compound, space group, case, method, (+1/-1) defect level above the top of the valence band [eV], (+1/-1) defect level below the bottom of the conduction band [eV]
Ge2SiS4, P2_1/c, point defect H_i, r²SCAN+rVV10 with HSE06 band edges, 1.46, 1.58